CmSCl (P21/c) / r²SCAN+rVV10 shifted to the HSE06 gap / refractive index at long wavelengths 2.21 / electronic permittivity 4.89 / refractive index at 589 nm 2.30 / birefringence at long wavelengths 0.137 / birefringence at 589 nm 0.167 / Abbe number 19
La6Ir2SeS3 (C2/m) / r²SCAN+rVV10 / interband ε2 (0.5 eV) 42 / interband ε2 (0.75 eV) 30 / interband ε2 (1 eV) 15 / interband ε2 (1.25 eV) 9.1 / interband ε2 (1.5 eV) 5.2 / interband ε2 (2 eV) 2.9